First-principles data

Within MACE-MPA-0 (machine-learned potential), HfPtAg2 (space group I4/mmm) (remark: without LO-TO splitting) is found to have a highest-frequency Γ mode without LO–TO splitting of 162 1/cm.